We ran r2SCAN on lead on the aluminum site (site 4 of 6) in ordered Ga0.25Al0.75As in R3m, No. 160 (1 in 18) and found that its a is 4.037 Å, its c is 79.08 Å, its ⟨dNN⟩ (dopant site, 4-fold coordination) is 2.763 Å and its change in average atomic volume is 1.753 %. When Se substituting for Ru in B20 RuGe in P213 (1 in 16) is calculated with PBEsol, the energy of substitution is 2.65 eV. We ran HSE06 on rubidium on the cesium site in PdCs2H2 in I4/mmm, No. 139 (1 in 10) and found that its energy of substitution is 0.05 eV. When CrInCs2I2Cl4 in I4/mmm, No. 139 is calculated with HISS, the net spin moment is 0.30 Bohr magnetons per atom.